DFT results

* Y3Pt7Cu2 [R-3m]: r²SCAN mean interband ε2 from 800 to 2500 nm 49
* AgPt₂Sr₄ [R3̄m]: r²SCAN mean interband ε2 from 800 to 2500 nm 27
* BaLaMg2Sn2 [P-3m1]: r²SCAN mean interband ε2 from 800 to 2500 nm 18
* ZnCo₂Mo [P4/mmm]: r²SCAN mean interband ε2 from 800 to 2500 nm 33
* CrIr5P [P4/mmm]: r²SCAN mean interband ε2 from 800 to 2500 nm 56
* Ag₅BaSe₄ [Immm]: r2SCAN+rVV10 mean interband ε2 from 800 to 2500 nm 5.0
* ScTiCoRh [P4mm]: r²SCAN mean interband ε2 from 800 to 2500 nm 32
* Sn₂AsSe [I4₁/amd]: r2SCAN+rVV10 mean interband ε2 from 800 to 2500 nm 18
* Zn₃Rh₄Ti₂ [P3̄m1]: r²SCAN mean interband ε2 from 800 to 2500 nm 31
* CuPtRhHf [Pmmm]: r²SCAN mean interband ε2 from 800 to 2500 nm 14
* Sr₄Sb₂N [I4/mmm]: r2SCAN+rVV10 mean interband ε2 from 800 to 2500 nm 5.7
* AuCu₂Y₄Sb₈ [I4̄2m]: r²SCAN mean interband ε2 from 800 to 2500 nm 19